{"formula": "YNiSb(110) deposited on Ca₂Nb₂O₇(110)", "xc": "r²SCAN+rVV10", "work of interfacial separation [J m-2]": 0.881, "closest atomic contact across the interface [Å]": 1.96, "interface dipole Δ [eV]": 0.519}
{"formula": "Fm-3m NaBr(100) on Pa-3 RuSe2(100)", "xc": "r²SCAN+rVV10", "work of interfacial separation [J m-2]": 0.534, "closest atomic contact across the interface [Å]": 2.88, "interface dipole Δ [eV]": -0.889}
{"formula": "Fm-3m Co2FeGa(100) on Pnma CoB(210)", "xc": "r²SCAN+rVV10", "work of interfacial separation [J m-2]": 4.70, "closest atomic contact across the interface [Å]": 1.92, "contact potential difference [eV]": -1.11}
{"formula": "orthorhombic perovskite BaTiO₃(010) deposited on Ge(110), fit 2", "xc": "r²SCAN+rVV10", "work of interfacial separation [J m-2]": 1.18, "closest atomic contact across the interface [Å]": 1.90, "interface dipole Δ [eV]": -1.37}